DFT results

With r²SCAN, we obtain for Mg on Al's site next to a vacancy of O in rhombohedral LaAlO3 [R-3c] (charge -1) (remark: such values missed their lab check, which had only other elements) an initial-state chemical shift of the lanthanum 3d binding energy for one atom 2.7 Å from the centre of the defect, referenced to the perfect lattice of -0.28 eV, an initial-state chemical shift of the aluminum 2p binding energy for one atom 2.8 Å from the centre of the defect, referenced to the perfect lattice of -0.11 eV, a La 3d core-electron binding energy shift ΔCEBE referenced to defect-free bulk (initial-state model, mean of 2 atoms at a distance of 2.8 Å from the defect centre) of -0.36 eV, an initial-state chemical shift of the lanthanum 3d binding energy for one atom 2.9 Å from the centre of the defect, referenced to the perfect lattice of -0.41 eV and an initial-state chemical shift of the lanthanum 3d binding energy for one atom 3.9 Å from the centre of the defect, referenced to the perfect lattice of -0.06 eV.